Computed values

AgAuTe2 (Immm); HSE06 hybrid DFT; calculated band-gap energy (incl. SOC) 0.00 eV
Au3Ni4O12Y (Im-3); r2SCAN+U; calculated band-gap energy (incl. SOC) 0.00 eV
La4SbAsSe2 (P2/m); r2SCAN+rVV10; calculated band-gap energy (incl. SOC) 0.00 eV
BiMg6Zn (Amm2); r2SCAN meta-GGA; calculated band-gap energy (incl. SOC) 0.00 eV